PtTe (space group #166), (101̄1) face, 10.1 Å film
functional: GGA-PBEsol
N(E) within ~0.2 eV of E_F: 0.565 states/eV per atom

TiAl₂ (space group #63), (001) face, 5.6 Å film
functional: GGA-PBE
N(E) within ~0.2 eV of E_F: 0.751 states/eV per atom

WMoSi4, (100) film, about 8 Å thick ({001} on the underlying tetragonal axes), with Al for the outermost Si
functional: GGA-PBE
N(E) within ~0.2 eV of E_F: 0.776 states/eV per atom

W₂MoGe₂Si₄ (space group #42)
functional: r²SCAN
N(E) within ~0.2 eV of E_F: 0.090 states/eV per atom

η2-AlCu (space group C2/m), (100) surface, 10.9 Å film
functional: revPBE
N(E) within ~0.2 eV of E_F: 0.318 states/eV per atom

hcp Pd, (0001) face, 6.8 Å film
functional: r²SCAN
N(E) within ~0.2 eV of E_F: 2.032 states/eV per atom

LiAg₂ (space group #164), (0001) face, 6.9 Å film
functional: r²SCAN
N(E) within ~0.2 eV of E_F: 0.301 states/eV per atom

CoRh (space group P4/mmm)
functional: DFT-LDA
N(E) within ~0.2 eV of E_F: 1.323 states/eV per atom
spin polarization ratio near the Fermi energy: -24.35 %
maximum spin magnetic moment on a single atom: 1.663 Bohr magnetons

La₂C₂IBr (space group #8), two-dimensional (2D) nanosheet, 1 layer
functional: PBE+D3(BJ)
N(E) within ~0.2 eV of E_F: 0.334 states/eV per atom

Nb, (001) face, 4.9 Å film
functional: DFT-LDA
N(E) within ~0.2 eV of E_F: 0.904 states/eV per atom

LaSb2 (space group Cmce), (110) surface, 9.0 Å film
functional: PBE+D3(BJ)
remark: doubtful
N(E) within ~0.2 eV of E_F: 0.391 states/eV per atom

PdAuSn₈ (space group #21), (010) face, 11.6 Å film
functional: GGA-PBE
remark: doubtful
N(E) within ~0.2 eV of E_F: 0.445 states/eV per atom

MgZn, (100) film, about 8 Å thick ({11-20} on the underlying hexagonal axes)
functional: AM05
N(E) within ~0.2 eV of E_F: 0.368 states/eV per atom

PdNiGeSi, (100) surface slab, about 8 Å thick (on the ordered crystal's own axes)
functional: optB88-vdW
N(E) within ~0.2 eV of E_F: 0.440 states/eV per atom

TaW (space group #65), (010) face, 18.5 Å film
functional: GGA-PBE
N(E) within ~0.2 eV of E_F: 0.838 states/eV per atom

TaVH (space group #43), (010) face, 6.8 Å film
functional: DFT-LDA
N(E) within ~0.2 eV of E_F: 0.789 states/eV per atom